## the gas-phase dissociative electron attachment e⁻ + Mn(MeCp) → Mn + MeCp⁻
PBE0-D3(BJ)//ωB97X-D3(BJ) results
remark: not checked against measurements
Eth (thermochemical, 0 K): 0.93 eV

## gas-phase dissociative ionization e⁻ + GeMe3I → GeMe3 + I⁺ + 2 e⁻
CCSD(T)//ωB97X-D3(BJ) results
remark: not checked against measurements
Eth (thermochemical, 0 K): 13.42 eV

## O vacancy occupied by two H in amorphous Ga-Zn oxide with Ga:Zn = 1:2, site average
HSE06 (relaxed in HSE06) + transition-state theory with r2SCAN prefactors results
remark: a learned potential made the glass; not checked against measurements
log10 k, k in s⁻¹, for the lowest-barrier conversion of two H on metals into one H on metal and one hydroxyl, charge state 0, 100 °C: -6.1
log10 k, k in s⁻¹, for the lowest-barrier conversion of two H on metals into one H on metal and one hydroxyl, charge state 0, 250 °C: -0.7
log10 k, k in s⁻¹, for the lowest-barrier conversion of two H on metals into one H on metal and one hydroxyl, charge state 0, 400 °C: 2.4

## an isolated pair of neutral He and Au atoms, lowest electronic state found, head-on collision, by centre-of-mass energy
scalar-relativistic MP2 results
remark: not checked against measurements
distance of closest approach r0 at E = 1000 eV: 0.3051 Å
distance of closest approach r0 at E = 3000 eV: 0.1863 Å

## OH/H-terminated Ge(100)-(2×1) (one of each per dimer, all OH on the same side of the dimer row), band of the Mo-Cl stretch of Cl bonded to Mo (mixed with the skeletal bend at Mo bonded to Cl and three O; one mode per cell) at the reacting site after the step O-H* + MoO2Cl2 → O-MoO2Cl* + HCl, cell area 1.3 nm²
GGA-PBEsol results
remark: the product may have lower forms
harmonic vibrational frequency: 404 1/cm

## lone Li atom on a substrate-free pristine GaS single layer, at the site where it adsorbs
r2SCAN+rVV10 results
remark: this method missed its lab check
distance of the atom from the monolayer mid-plane: 3.66 Å

## WC in P-6m2, free-standing 0.83 nm diameter [10-10] nanowire, 26 atoms per repeat, as W13C13, 300 K, current along the wire
r²SCAN results
remark: not checked against measurements; magnetic here, unlike the bulk, perhaps spuriously; another spin state competes; the k-mesh may miscount a channel
ballistic conductance Gb with EF shifted by -0.2 eV: 2.26 G₀
ballistic conductance Gb with EF shifted by -0.1 eV: 2.30 G₀
ballistic conductance Gb with EF shifted by +0.1 eV: 2.65 G₀
ballistic conductance Gb with EF shifted by +0.2 eV: 1.99 G₀

## Ga2O3 with an amorphous structure, Ga atom (bonded to 4 O; 3.88 Å from the defect) at interstitial H (charge -1; as H on metal; nearest metals Ga at 1.6 Å, Ga at 2.0 Å, Ga at 2.7 Å, Ga at 2.8 Å and Ga at 3.2 Å)
LAK on r2SCAN geometries results
remark: such values missed their lab check; a learned potential made the glass; usually not the lowest form at this charge
⁷¹Ga quadrupole coupling constant (C_Q): 16.8 MHz

## ferroelectric orthorhombic HfO2, H interstitial defect paired with F substituting for O, charge-state-specific ground-state geometry
DD-r2SCAN results
remark: the pair may not be bound; not checked against measurements
transition level (0/2+) above Ev: 4.21 eV
d(ET − EV)/dp, +2/0 level: 0 meV/GPa
d(EC − ET)/dp, +2/0 level: 11 meV/GPa

## coincidence interface of tetragonal WSi2(110) with Ti-terminated TiN(111), near-coincidence 4:9 cell, rotated through 0.2°, TiN layer under 1.2% and 0.4% in-plane strain
RPBE results
remark: the same calculation in r2SCAN missed its lab check; an idealized interface; its electronic or magnetic state is unsure
thermodynamic work of adhesion: 3.92 J m⁻²

## polar dissociation of an isolated GaCl2(PH3) molecule to GaCl2⁻ and PH3⁺ by electron impact
CCSD(T)//ωB97X-D3(BJ) results
remark: not checked against measurements
Eth (thermochemical, 0 K): 7.15 eV

## gas-phase reaction AlCl2(NHMe) → AlHCl2 + HN=CH2
PBE0-D3(BJ) results
remark: not checked against measurements
ΔH(298 K) of reaction: 208.8 kJ/mol
reaction entropy at 298 K and 1 bar: 155 J/(mol K)